{"formula": "lead hafnium titanium oxide Pb₃HfTi₂O₉", "sg": "P3̄m1, #164", "xc": "DFT-PBE", "energy of formation [eV/atom]": -2.39}
{"formula": "La₂Al₃In intermetallic", "sg": "Pmm2, #25", "xc": "DFT-PBEsol", "energy of formation [eV/atom]": -0.47}
{"formula": "Au₂CuInSn₄ intermetallic", "sg": "P2/m, #10", "xc": "PET-OMat-S (machine-learned potential)", "energy of formation [eV/atom]": -0.07}
{"formula": "molybdenum iron sulfide Mo₄FeS₈", "sg": "F4̄3m, #216", "xc": "PET-OMat-S (machine-learned potential)", "energy of formation [eV/atom]": -0.70}
{"formula": "Zn₂SSe", "sg": "P3m1, #156", "case": "P3m1 order with 38% unlike pairs", "xc": "PBE+D4", "remark": "doubtful: it includes the strain energy of another functional's geometry", "energy of formation [eV/atom]": -0.82}
{"formula": "chromium molybdenum oxide CrMoO₆", "sg": "P4mm, #99", "xc": "DFT-PBE", "energy of formation [eV/atom]": -1.71}
{"formula": "TaVSe5", "sg": "I4mm", "xc": "MACE-MPA-0 (machine-learned potential)", "energy of formation [eV/atom]": -0.26}
{"formula": "hafnium cobalt platinum silicide HfCoPtSi₂", "sg": "Cmme, #67", "xc": "PET-OMat-S (machine-learned potential)", "energy of formation [eV/atom]": -0.76}